Calculated properties

| formula | system | method | remark | result |
|---|---|---|---|---|
| near-interface dangling-bond defect on a Si atom bonded to three O atoms, in SiO₂ on (001) silicon (model 2) | 2.6 Å into the amorphous SiO2 from interface 1, total charge 0, reaction: Si-H → bare Si + H on a nearby anion | HISS | one path at one site in one model; the same calculation in HSE06 missed its lab check | forward barrier 3.93 eV |
| a Si dangling bond (backed by three Si) near the interface of SiO2 on Si0.75Ge0.25(001) strained to Si | 0.8 Å into the Si0.75Ge0.25 from interface 2, total charge 0, reaction: Si• + HF → Si-F + H | r2SCAN+rVV10 | one path at one site in one model; the released atom ends up bonded, not free; not checked against measurements | forward barrier 1.04 eV |
| threefold-coordinated C atom (Si_3≡C•) near the interface of SiO₂ on polar 4H-SiC faces | 0.8 Å into the 4H-SiC from interface 2, the C face, (000-1), of 4H-SiC against SiO2, total charge 0, reaction: C-H + H′2 → C-H′ + HH′ | HSE06 | one path at one site in one model; this method missed its lab check | forward barrier 3.62 eV; reverse barrier 3.62 eV; reaction energy (final less initial state) 0.00 eV |
| an N dangling bond (backed by two Si and one Ga) near the interface of Si3N4 on the polar faces of GaN | 1.1 Å into the amorphous Si3N4 from interface 1, the Ga face, (0001), of GaN against Si3N4, total charge 0, reaction: N-H + H′2 → N-H′ + HH′ | r2SCAN | one path at one site in one model; not checked against measurements | forward barrier 2.96 eV; reverse barrier 2.96 eV; reaction energy (final less initial state) 0.00 eV |